formula & symmetry & method & result \\
\hline
AlB4N3P2 & Fmm2, #42 & r2SCAN+rVV10 & formation energy -0.44 eV per atom \\
C11SiSn2 & R3m, #160 & PBEsol & theoretical band gap 0.00 eV \\